Compound & Case & Method & Remark & Result \\
\hline
hydroxylated ($\bar{1}$11) surface of monoclinic HfO$_{2}$ with 2.3 terminal and 2.3 bridging OH groups per nm² & C atom (in C9H23HfN3; bonded to 3 H and N; one of 3 alike) of the adsorbed product of the step O-Hf(NEtMe)3* + O → O-Hf(NEtMe)2(NMeCHMe)* + OH (earlier: Hf(NEtMe)4 binds at O-H and loses NEtMe as HNEtMe), adsorption density 0.76 nm⁻² & r2SCAN ΔSCF on r2SCAN+rVV10 geometries & not checked against measurements; the product may have lower forms & carbon 1s core-electron binding-energy shift relative to C bonded to 3 H and N in gaseous Hf(NEtMe)4, averaged over 4 such atoms -0.56 eV; C 1s ΔE$_{i}$, initial-state part, relative to C bonded to 3 H and N in gaseous Hf(NEtMe)4, averaged over 4 such atoms 0.60 eV; final-state effect on the carbon 1s binding-energy shift relative to carbon bonded to 3 H and N in gas-phase Hf(NEtMe)4, averaged over 4 such sites -1.16 eV \\
clean Si(111)-(2×2) adatom–rest-atom surface & C atom (in C2H4O2; bonded to 2 O and C, and to Si of the surface) of reacted acetic acid (inserted into a surface Si-Si bond), adsorption density 0.65 nm⁻² & r2SCAN ΔSCF on r2SCAN+rVV10 geometries & not checked against measurements; the real surface's full reconstruction is left out; other products may be lower & C 1s core-level shift with respect to C bound to 2 O and another C in gaseous AcOH -3.56 eV; initial-state C 1s binding energy shift with respect to C bound to 2 O and another C in gaseous AcOH -0.17 eV; final-state contribution to the C 1s core-level shift relative to C bonded to 2 O and C in gas-phase AcOH -3.39 eV \\
(101) face of alpha-cristobalite SiO$_{2}$ with 2.4 O-bound trimethylsilyl groups and 2.4 OH groups per square nanometre & C atom (in a molecule with no bond to the surface; bonded to H, 2 C and Zr; one of 5 alike) of intact adsorbed ZrCp(NMe2)3, adsorption density 0.61 nm⁻² & r2SCAN ΔSCF on r2SCAN+rVV10 geometries & not checked against measurements; one of several forms of this termination & ΔBE(C 1s) vs. gas-phase ZrCp(NMe2)3 C bonded to H, 2 C and Zr -0.72 eV; initial-state part of the C 1s shift (relative to C bonded to H, 2 C and Zr in gaseous ZrCp(NMe2)3) -0.09 eV; final-state (screening) part of the C 1s shift (relative to C bonded to H, 2 C and Zr in gaseous ZrCp(NMe2)3) -0.63 eV \\
bare Ru(0001) & C atom (bonded to 3 H and C; one of 2 alike) of intact adsorbed HNEt2, coverage 0.99 per nm² & RPBE ΔSCF on r2SCAN+rVV10 geometries & not checked against measurements & core-level C 1s binding-energy shift (relative to C bonded to 3 H and C in gaseous HNEt2, after adding the adsorbate-free surface's work function) -0.93 eV \\
hydroxylated α-Al$_{2}$O$_{3}$(0001) (15.3 bridging OH/nm²) & C atom (in C12H29N3Ta; bonded to 3 H and C; one of 7 alike) of the adsorbed product of the step O-H* + Ta(NtBu)(NEt2)3 → O-Ta(NtBu)(NEt2)2* + HNEt2, adsorption density 0.73 nm⁻² & HSE06 ΔSCF on r2SCAN+rVV10 geometries & not checked against measurements; the product may have lower forms & core-level C 1s binding-energy shift (relative to C bonded to 3 H and C in gaseous Ta(NtBu)(NEt2)3, C-C 1.53 Å) -0.99 eV \\
Si$_{3}$N$_{4}$(0001) (β phase, OH: 6.0 nm⁻², NH: 6.0 nm⁻²) & C atom (in C11H24HfN3; bonded to 3 H and N; one of 6 alike) of reacted HfCp(NMe2)3 (turned into C11H24HfN3 (with H from the slab, on O)), adsorption density 0.67 nm⁻² & HSE06 ΔSCF on r2SCAN+rVV10 geometries & not checked against measurements; the surface is metastable, as it has a lower form; other products may be lower & C 1s core-level shift relative to C bonded to 3 H and one N in gas-phase CpHf(NMe2)3 -0.05 eV \\